crystal; space group; theory; density of states within about 0.2 eV of the Fermi energy [states/eV per atom]
hexagonal Ni₆BSi₂; No. 189; r2SCAN+rVV10; 0.432